Simulation summary

At the HSE level, a vacant oxygen site (Va_{O}) in HfO2 (hafnium oxide) (Pca21, #29) (in its lowest form at each charge) (remark: the supercell may bias an open shell's anisotropy; not checked against measurements) shows a lowest principal value of the elastic dipole (positive if it expands the crystal) (charge +1, Fermi level at the valence band top) of -4.3 eV, a middle principal value of the elastic dipole (positive if it expands the crystal) (charge +1, Fermi level at the valence band top) of -1.0 eV and a highest principal value of the elastic dipole (positive if it expands the crystal) (charge +1, Fermi level at the valence band top) of 1.2 eV.

According to r²SCAN, oxygen incorporated on the carbon sublattice next to arsenic incorporated on the silicon sublattice (O_{C}–As_{Si}) in 4H-SiC (in its lowest form at each charge) (remark: not checked against measurements) has a lowest principal value of the elastic dipole (positive if it expands the crystal) (charge +1, Fermi level at the valence band top) of -3.6 eV, a middle principal value of the elastic dipole (positive if it expands the crystal) (charge +1, Fermi level at the valence band top) of 1.5 eV and a highest principal value of the elastic dipole (positive if it expands the crystal) (charge +1, Fermi level at the valence band top) of 20.2 eV.

According to HSE, copper at a substitutional site (Cu_{Si}) in c-Si (in its lowest form at each charge) (remark: the spin is unsure) has a lowest principal value of the elastic dipole (positive if it expands the crystal) (charge 0) of -10.5 eV, a middle principal value of the elastic dipole (positive if it expands the crystal) (charge 0) of -0.9 eV and a highest principal value of the elastic dipole (positive if it expands the crystal) (charge 0) of 5.7 eV.